Simulation summary

Formula & Space group & System & Method & Result & experiment \\
\hline
Mg5CdZn4Sn2 & I4/mmm & +1.6% biaxial strain in the (001) plane & LDA & near-Fermi-level density of states (DOS, window half-width ≈ 0.4 eV) 0.347 states/eV per atom & - \\
TaCu$_{2}$ & Fmmm & - & LDA & near-Fermi-level density of states (DOS, window half-width ≈ 0.4 eV) 0.691 states/eV per atom; ω$_{max}$(Γ) of the simulation cell 250.7 1/cm & - \\
Fe3O4 & Fd-3m & at 5 GPa & r²SCAN & near-Fermi-level density of states (DOS, window half-width ≈ 0.4 eV) 0.455 states/eV per atom; spin polarization ratio near the Fermi energy -99.73 %; largest single-site spin moment (m$_{max}$) 3.953 Bohr magnetons & Fe3O4 (Fd-3m) at ambient pressure: ordered moment = 3.7 μB (powder, for Fe, 298 K, B (octahedral) site, room temperature uncertain) \\
ordered Mg$_{1.5}$Zn$_{0.5}$Si & Pn-3m & - & LDA & near-Fermi-level density of states (DOS, window half-width ≈ 0.4 eV) 0.166 states/eV per atom; ω$_{max}$(Γ) of the simulation cell 363.3 1/cm; ΔH$_{mix}$ relative to Mg$_{2}$Si (Fm-3m) and Zn$_{2}$Si (Fm-3m) 27.49 meV/atom & - \\
Sr$_{2}$Ca$_{2}$Ru$_{4}$SiGe$_{3}$ & I4mm & under biaxial strain of +1.6% in the (001) plane & MS-B86bl & near-Fermi-level density of states (DOS, window half-width ≈ 0.4 eV) 0.383 states/eV per atom & - \\
Au2CuAgIn8 & I4/mmm & - & r²SCAN & near-Fermi-level density of states (DOS, window half-width ≈ 0.4 eV) 0.318 states/eV per atom; ω$_{max}$(Γ) of the simulation cell 162.8 1/cm; ΔH$_{mix}$ relative to AuCuIn$_{4}$ (P4/mmm) and AuAgIn$_{4}$ (P4/mmm) 0.828 meV/atom & - \\
Co$_{3}$RuAl$_{2}$ & P4mm & - & HSE06 & near-Fermi-level density of states (DOS, window half-width ≈ 0.4 eV) 0.389 states/eV per atom; spin polarization ratio near the Fermi energy -35.33 %; largest single-site spin moment (m$_{max}$) 2.120 Bohr magnetons & - \\
Hg$_{3}$Sb$_{2}$AsP$_{3}$ & Cm & - & optB88-vdW & near-Fermi-level density of states (DOS, window half-width ≈ 0.4 eV) 0.100 states/eV per atom & - \\
NiAl5 & I4/mcm & - & PBEsol & near-Fermi-level density of states (DOS, window half-width ≈ 0.4 eV) 0.287 states/eV per atom & - \\
Zr$_{8}$FeNiCo$_{2}$ & P422 & - & TM & near-Fermi-level density of states (DOS, window half-width ≈ 0.4 eV) 1.201 states/eV per atom & - \\
La$_{2}$SbS & C2/m & - & HSE03 & near-Fermi-level density of states (DOS, window half-width ≈ 0.4 eV) 0.366 states/eV per atom & - \\
BaCa4Mg & P4/mmm & - & r2SCAN+SOC & near-Fermi-level density of states (DOS, window half-width ≈ 0.4 eV) 1.092 states/eV per atom & - \\